Simulation summary

## Li3Ni2Fe3O8 (lithium nickel iron oxide) (space group P4332)
r2SCAN+U results
magnetic moment: 0.9 Bohr magnetons per atom

## CrHfTiO7 (chromium hafnium titanium oxide) (space group P2/c)
r2SCAN+rVV10 results
magnetic moment: 0.0 Bohr magnetons per atom